compound; space group; system; theory; result
Bi₃Se₃O; P6₃/m; neutral vacancy on the Se sublattice (VSe), 28 atoms per supercell; HSE06; D(E) averaged from about 0.4 eV below to about 0.4 eV above E_F 0.238 states/eV per atom
Ca2CrSbO6; P21/c; (010) surface, 8.3 Å film; WC; WF 4.3 eV
SrH4O2Cl2; C2/c; S substituting for Cl, 1 in 8; r2SCAN; "total magnetic moment per cell 1 μ_B; largest local magnetic moment (spin contribution) 0.518 μ_B"
MnZnSnSe4; Imma; Li substituting for Zn, 1 in 4; PBEsol; "D(E) averaged from about 0.4 eV below to about 0.4 eV above E_F 0.415 states/eV per atom; spin polarization around the Fermi energy 15.12 %; total magnetic moment per cell 13.01 μ_B; largest local magnetic moment (spin contribution) 3.399 μ_B"